formula & symmetry & case & method & remark & result \\
\hline
amorphous SiO2 with 4.1 OH per nm² & - & Mo(CO)6 adsorbed on a full inhibitor layer of 1,2,4-triazole (bound by triazole + OH* → C2H2N3* + H2O; 3.4 per nm²), less one molecule per cell,, 1.45 nm² cell, gas at 10 Pa & transition-state theory on rev-vdW-DF2//r²SCAN+rVV10 & not checked against measurements; one patch of a glass that a learned potential made; the slab has a lower form; with estimated vibrations & log10 θeq of the intact molecule at 250 °C, neglecting reactions -8.0 \\
gaseous Pd(allyl)H⁺ & - & doublet, rearranged, cation of: (allyl)hydridopalladium & ωB97X-D3(BJ) & - & Hirshfeld charge of the palladium atom 0.78 e; Hirshfeld spin population on the Pd atom 0.85 \\
cubic Cu & Fm3̄m, #225 & pair of substitutional Ru and F atoms on the Cu sublattice, 108 atoms in the defect-free supercell & PBEsol on rescaled r²SCAN geometries & the same calculation in r2SCAN missed its lab check on indium's pairs in Cu and Ag & maximum binding energy among the configurations examined (attraction positive) 0.029 eV \\
W(CO)₆ on Si(100)-(2×1) where every dimer carries one OH on one atom and one H on the other, the OH always on the same side of the row & - & molecular adsorbate, areal density 0.85 nm⁻² & r²SCAN+rVV10 & not checked against measurements & adsorption energy, negative when adsorption is favourable -0.49 eV \\